First-principles data

Y2ZrIr3 in P-3m1 / DFT-r2SCAN / Bader partial charge averaged over Y sites: 1.69 e / Bader partial charge averaged over Zr sites: 1.76 e / Bader partial charge averaged over Ir sites: -1.71 e
Sr2MgPd4Ga3 in P-4m2, tetragonal / DFT-r2SCAN / Bader partial charge averaged over Sr sites: 1.40 e / Bader partial charge averaged over Mg sites: 1.47 e / Bader partial charge averaged over Pd sites: -1.14 e / Bader partial charge averaged over Ga sites: 0.09 e